Computed values

compound  space group  system  theory  remark  result
gas-phase dissociative electron attachment e⁻ + Zr(SiH3)(OMe)3 → Zr(OMe)3⁻ + SiH3  -  -  r²SCAN-D4//ωB97X-D3(BJ)  not checked against measurements  0 K thermochemical threshold energy 2.31 eV
anatase TiO2 with 1 Y for Ti and 1 interstitial H in 8 formula units  -  lowest arrangement found, stress-free, space group P1, the ideal anatase cell's axes a ≤ b, single domain at 0 K and fixed strain  r²SCAN+rVV10 with PBEsol's Born charges and ε∞  this method missed its lab check; the cell is polar, so this may be a frozen ferroelectric's response  ΔD/(ε_0 ΔE) along b between E = ±1 MV/cm 72.0; induced dipole moment per unit volume along b at 1 MV/cm (dielectrically stiffer sense) 5.58 μC/cm²; energy storage density at 1 MV/cm along b, in the stiffer direction 2.41 J/cm³; b-axis polarisation at 1 MV/cm relative to zero field (softer sense) 6.99 μC/cm²; ESD at 1 MV/cm along b (softer bias polarity) 2.85 J/cm³
beta-Si3N4  P63/m  Hf on Si's site, net spin 0 μB at charge 0 and 1 μB at charge -1  r²SCAN + one-dimensional multiphonon theory with HSE06 coupling  near or past the s-wave limit, so it only shows fast capture; such values missed their lab check badly, and real capture can be far faster  σ_n (direct multiphonon, 300 K, q = 0) 6.6e-14 cm²
wurtzite-type Al0.67Sc0.33N with zinc substituted on 2.08% and silicon on 2.08% of the cation sites  -  fully relaxed, single Al30Sc16SiZnN48 SQS  DFT-PBEsol  the same calculation in r2SCAN+rVV10 missed its lab check  thickness-extensional coupling factor squared, k_t² 23.6 %
O vacancy with added H near the amorphous HfO2/amorphous SiO2 interface  -  0.3 Å into the a-HfO2 from interface 1  HISS  one site in one model; a lower structure may be missing; not checked against measurements  reaction energy for defect passivation using H2 molecules as source or sink of atoms, Fermi level at the middle of the amorphous HfO2 band gap (exothermic negative) -0.52 eV
gaseous VF5  -  name: vanadium pentafluoride  ωB97M-V//ωB97X-D3(BJ)  -  V 3d character of the excess-electron orbital in the relaxed anion 70 %; F 2p character of the excess-electron orbital in the relaxed anion 24 %; fraction of the relaxed anion's excess-electron orbital outside the occupied free-atom shells 7 %; root-mean-square (RMS) radius of the orbital occupied by the extra electron in the geometry-optimized anion 1.1 Å
perovskite SrTiO3 with 1 In and 1 Nb both substituting for Ti per 4 formula units  -  most stable configuration found, fully relaxed, P1 symmetry, pseudocubic a ≤ b ≤ c, clamped single-domain values at 0 K  DFT (LDA)  the same calculation in r2SCAN+rVV10 missed its lab check; a very soft mode makes the permittivity uncertain along one axis; functionals disagree on how polar it is; the cell is polar, so this may be a frozen ferroelectric's response; omits the quantum motion that keeps real SrTiO3 non-polar  average total (electronic + ionic) dielectric constant 148; ε_s along a 113; ε_b(0) 181; static relative permittivity along the c axis 149
Al(100) slab, initially bare, with Cl surface coverage of 12.6 atoms per square nanometre  -  periodic surface cell, 1.27 nm² in area  r²SCAN+rVV10  a rebuilt layer, which a real surface needn't reach  ⟨q_Bader⟩, added Cl, CN_Al = 1 -0.82 e; mean bonded Cl-Al interatomic distance, added Cl attached to 1 Al 2.100 Å
oxygen adatom on N(CH3)2-precovered molybdenum (110) (4.5 × 10¹⁴ N(CH3)2 per cm²)  -  slab area 1.12 × 10⁻¹⁴ cm² per cell  rev-vdW-DF2  -  nearest surface Mo distance from adsorbate O 2.02 Å
rearranged configuration of clean monoclinic HfO2(001) after HBr adsorption at 5.7 molecules/nm²  -  periodic surface cell, 1.05 nm² in area  r²SCAN+rVV10  a rebuilt layer, which a real surface needn't reach  ⟨q_Bader⟩ before modification, surface Hf sites taking up 1 added Br 2.65 e; mean Bader charge of surface Hf bonded to 1 added Br, after modification 2.69 e; average backbond length to O before the modification for surface Hf bound to 1 of the added Br (intact backbonds only) 2.080 Å; mean bond distance from surface Hf carrying 1 added Br to its back-bonded O neighbours, intact bonds, after modification 2.119 Å
low-density amorphous InGaZnO4 (5.53 g/cm³)  -  Ga atom (bonded to 4 O; 3.19 Å from the defect) at interstitial H (charge +1; as a hydroxyl; nearest metals Zn at 2.3 Å, Ga at 2.4 Å, Zn at 2.8 Å, Zn at 2.9 Å and Zn at 3.1 Å)  DFT-r2SCAN  such values missed their lab check; a learned potential made the glass; the sign means little, as η is near 1  ⁷¹Ga quadrupolar coupling constant C_Q -8.7 MHz; asymmetry parameter η of the electric field gradient tensor 1
a-Al2O3 (7.2 F/nm²)  -  F atom (in F3Si; bonded to Si; one of 2 alike) of reacted SiF4 (split into F3Si (on Al, F and O) and F (on Al)), adsorbed at an areal density of 0.90/nm²  r²SCAN+rVV10  one small patch, and a learned potential made the glass; the surface is metastable, as it has a lower form; other products may be lower  F–Si bond length 1.56 Å; perpendicular height above the outermost heavy atom of the adsorbate-free substrate 0.5 Å
pseudomorphic AlAs/GaAs(001)  -  As atom (bonded to 4 Al at 2.46 Å; 7.8 Å into the AlAs from the interface) in a stack  DFT-HSE06  one small model of the interface  net charge on As from ground-state IAO population analysis -0.33 e
InAs (F-43m) with Be on 3.7% of the In sites (6.6×10²⁰ cm⁻³)  -  periodic array of neutral dopants, at the undoped r2SCAN+rVV10 lattice, no spin-orbit coupling  DFT-r2SCAN  not checked against measurements  valence band maximum relative to the Fermi level in the undoped crystal with the same hole density and a uniform neutralising background 0.203 eV
TiSi2  Fddd  Ag solute, chemical-potential range limited by precipitation of the pure elements or by vacancies forming spontaneously, without other compounds as competing phases  PBEsol on r²SCAN geometries  not checked against measurements  Q_int (equilibrium, Ti-rich, from the most stable site) 3.33 eV; Q_int (equilibrium, Si-rich, from the most stable site) 3.37 eV
α-quartz GeO2  P3121  Ge monovacancy, charge -3, spin 1/2, about C1 symmetry, nucleus: O with 2 Ge at 1.74 to 1.75 Å, 2.95 Å from the atom with the most spin  DFT-HSE06  this charge is never the stable one  isotropic ¹⁷O HFCC -7.19 MHz; ¹⁷O anisotropic hfi parameter (A∥ − a)/2 -2.07 MHz; C_Q(¹⁷O) -7.49 MHz; η_Q 0.63; integrated spin magnetization in the atom's Voronoi volume 0.011 electrons; spin-up minus spin-down s occupation in the atom's PAW sphere 0.001 electrons
MoSi2  I4/mmm  hop of a host Si atom into an adjacent Si vacancy, migration path of 2.63 Å, initial-to-final site vector (-0.5, -0.5, -0.17) in crystal coordinates  LAK + a wind-force scattering model  the same calculation in r2SCAN missed its lab check; the scattering model may not suit this case; may be far off, as the crystal has few carriers; its sign is often wrong in transition metals  electron-wind coefficient K = Z*_wind ρ for current along the jump (negative for a push along the electron flow) 45 uOhm cm
a-InGaZnO (In:Ga:Zn = 1:3:6)  -  O atom (bonded to 2 In, 1 Ga and 1 Zn; 2.81 Å from the defect) at interstitial H (charge -1; as H on metal; nearest metals Zn at 1.7 Å, In at 1.8 Å, In at 2.7 Å, Zn at 3.3 Å and In at 3.4 Å)  DFT-r2SCAN  such values missed their lab check; a learned potential made the glass; usually not the lowest form at this charge  C_Q(¹⁷O) -2.02 MHz; asymmetry parameter η of the electric field gradient tensor 0.43
5-monolayer-thick MoS2 film stacked AbA/BcB/AbA/CaC/AcA from bottom to top  -  stacking written from the bottom layer up, anion sites capitalized  HSE06 on r²SCAN+rVV10 geometries  not checked against measurements  calculated band gap E_g 1.5 eV
a 5-atom Ir cluster on TiN(111), with a full layer of NH in the places of the next N  -  lowest flat-lying form  r²SCAN+rVV10  a lower flat form between the capping groups may have been missed; an idealized termination  smallest Ir-Ir separation within the cluster 2.31 Å; nearest-neighbor distance to a surface H atom 2.02 Å; Q_Bader of the cluster -0.69 e; total Hirshfeld spin moment of the cluster 4.9 μ_B; E_adh (vs. isolated cluster at its as-adsorbed geometry, positive if bound) 2.62 eV
Al,Nb-codoped polar orthorhombic HfO2 (Pca2₁) with 6.25% Al and 6.25% Nb on the cation sites  -  film orientation (001), biaxial strain 0%, alloy model: one Hf28Al2Nb2O64 SQS, domain state: single, tensor axes: 1 = long axis, 3 = P direction from the fluorite reference  DFT (LDA)  not checked against measurements  second-order elastic constant C44 90 GPa; second-order elastic constant C55 89 GPa; second-order elastic constant C66 128 GPa
clean Ru(0001)  -  reaction [C4H9S]* + Ru(EtCp)2 → EtCp* + [C4H9S]Ru(EtCp) (Ru(EtCp)2 = bis(ethylcyclopentadienyl)ruthenium) at a full inhibitor layer of butanethiol (bound by BuSH → C4H9S* + ½ H2; 5.7 per nm²), in-plane cell area 1.57 nm², pressure of the gas 10 Pa  transition-state theory on rev-vdW-DF2//r²SCAN+rVV10  not checked against measurements; from a constrained structure, not a true saddle; with estimated vibrations  log10 of the forward rate constant from the adsorbed state (s⁻¹) at 250 °C -69.2
N on O's site in amorphous In-Ga-Zn oxide (In:Ga:Zn = 2:1:3)  -  charge +1, as N bonded to an O, with O bonded to Zn at 2.07 Å, In at 2.15 Å, Zn at 2.34 Å, and N bonded to Ga at 1.91 Å, Zn at 1.97 Å, Zn at 2.04 Å  DFT-r2SCAN  a learned potential made the glass  O–N bond length 1.567 Å; highest harmonic vibrational frequency of the defect atoms (host fixed) 696 1/cm; Bader effective charge of that O -0.88 e; Bader effective charge of that N -0.92 e
the gas-phase reaction Si(CH3)3(OCH3) + SiH(OSiH3)3 → SiH(CH3)3 + Si(OCH3)(OSiH3)3  -  second reactant: a molecular model of a hydride; surface modeled: silica  CCSD(T)//ωB97X-D3(BJ)  not checked against measurements  enthalpy change of the reaction at 298 K -15.9 kJ mol⁻¹
V_O near the a-HfO2/a-InGaZnO4 interface  -  distance to interface 1 = 0.8 Å, in a-HfO2, nearest neighbors 1 × Ga, 2 × Hf, 1 × Zn  HISS  one site in one model; a nearby site is lower; a lower state of another sort isn't counted; includes a wider rearrangement of the stack; not converged with the cell's size; a lower structure may be missing; the same calculation in HSE06 missed its lab check  U_eff (q = +1) -1.15 eV
formation of adsorbed EtCp and SiH from adsorbed cyclo[C(CH2CH3)(SiH)CHCHCHCH] on CsCl-type RuSi(110) terminated by both ruthenium and silicon  -  -  harmonic transition-state theory on r²SCAN+rVV10//rev-vdW-DF2  the same calculation in rev-vdW-DF2 missed its lab check on barriers  decadic logarithm of the forward rate coefficient in s⁻¹ at 200 °C 6.3; decadic logarithm of the forward rate coefficient in s⁻¹ at 300 °C 7.6; decadic logarithm of the forward rate coefficient in s⁻¹ at 400 °C 8.5; 300 °C reverse rate constant per site at unit coverages, log10(k/s⁻¹) 8.8
SiH(NMe2)3 adsorbed on amorphous SiO2 with 4.1 OH per nm²  -  intact molecule, surface coverage 0.69 nm^-2  RPBE-D3//r²SCAN+rVV10  the same calculation in r2SCAN+rVV10 missed its lab check; one small patch, and a learned potential made the glass; the surface is metastable, as it has a lower form  E_slab+ads − E_slab − E_ads,free -1.24 eV
Cu  Fm-3m  Ru solute  DFT-r2SCAN  this method missed its lab check on differences between solutes  equilibrium activation energy for diffusion by the vacancy mechanism, relative to its most stable site 2.37 eV
β-Ga2O3 (010), clean surface  -  ligand transfer O* + Hhfac → O-H* + hfac*, which hands hfac to a top Ga atom (originally bonded to 3 O), periodic surface cell, 1.37 nm² in area  r²SCAN+rVV10  the surface is metastable, as it has a lower form  product-state length of the new O-Ga bond 1.89 Å; product-state length of the new H-O bond 0.97 Å
amorphous TiO2 with 4.1 OH per nm²  -  reaction Mo(CO)6 → Mo(CO)5* + CO, 1.46 nm² cell, gas at 10 Pa  transition-state theory on optB88-vdW//r²SCAN+rVV10  r2SCAN+rVV10 missed its lab check on sticking probabilities; one patch of a glass that a learned potential made  log10 of the net rate per site in s⁻¹ at 150 °C, for this reaction in the absence of competing ones -6.9; log10 of the net rate per site in s⁻¹ at 250 °C, for this reaction in the absence of competing ones -5.6; log10 of the net rate per site in s⁻¹ at 350 °C, for this reaction in the absence of competing ones -4.7; log10 of the net rate per site in s⁻¹ at 450 °C, for this reaction in the absence of competing ones -4.1
the reaction CHOH* → CH* + OH* on Si-terminated IrSi(011) (axes b < a < c)  -  -  rev-vdW-DF2  this method missed its lab check  activation energy from the adsorbed reactant 0.08 eV
cubic BAs  F-43m  vacancy of As, in its lowest form at each charge  DFT-r2SCAN  the same atoms are lower as another defect; not checked against measurements  relaxation volume for q = +1, E_F at the VBM -1.2 Å3; Ω_rel for q = +1 with E_F at the conduction-band minimum -2.3 Å3; linear strain dependence of the formation energy under in-plane biaxial tension on (001), defect charge +1, Fermi level pinned at the valence band edge 16 meV/%; rate of change of formation energy with axial tensile strain, stress applied along [110] only, charge +1, electron chemical potential at the valence band maximum 8 meV/%